Computed values

ordered Hg₀.₆Zn₀.₄Te (010) [Imm2], 11.2 Å thick film by MS-B86bl → theoretical energy gap 0.90 eV
ordered HgSe₀.₁₂₅Te₀.₈₇₅ [P4̄2m], Sb_{Te} defect (site 2 of 4), 1/14 substitution by HSE06 → substitution energy 1.19 eV
CaLaPd₄Ga₂ (112̄0) [P6̄m2], 10.9 Å thick film by TM → vacuum work function 3.63 eV
Ti₄WIn₃ [P4/mmm] by HSE06 → electronic DOS in a window of about ±0.4 eV centered on the Fermi energy 0.519 states/eV per atom
orthorhombic CuGeO₃, 2D slab, 1-layer slab by rVV10 (remark: not the ground state) → electron affinity 6.11 eV
Hf₂Co₂Au [P4/mbm] by PBEsol → electronic DOS in a window of about ±0.2 eV centered on the Fermi energy 0.928 states/eV per atom, G_VRH 63.38 GPa, Young's modulus (Voigt–Reuss–Hill average) 170.1 GPa, single-crystal elastic constant C11 254.2 GPa, single-crystal elastic constant C12 140.4 GPa, single-crystal elastic constant C13 153.6 GPa
Na2ZrGe2O7 [P-1], N substituting for O (site 4 of 7), 1 in 14 by HSE12 → theoretical maximum gap around the Fermi energy 3.564 eV, theoretical occupied-unoccupied gap 3.564 eV, total spin magnetic moment of the cell 1 μ_B, highest spin magnetic moment among all atomic sites 0.587 μ_B
Sr₂CuSi (112̄0) [R3m], 8.3 Å thick film by r2SCAN+SOC (remark: doubtful: it includes the strain energy of another functional's geometry) → E_surf 0.71 J/m²
AuAg2In [P-3m1], (11-20) surface, 9.1 Å film by HSE06 → theoretical energy gap 0.00 eV
Cu6ZnGa [P-6m2], Li substituting for Ga, 1 in 6 by PBEsol → electronic DOS in a window of about ±0.4 eV centered on the Fermi energy 0.296 states/eV per atom
YSc4Al3N8 [R3m], As substituting for N (site 7 of 8), 3.12% As by r2SCAN → cell parameter a 3.159 Å, cell length c 61.27 Å, average distance from the dopant site to its 6 nearest neighbors 2.434 Å, relative change in volume per atom 4.087 %
LaRhGe [C2/m] by r2SCAN → formation energy per atom -0.94 eV per atom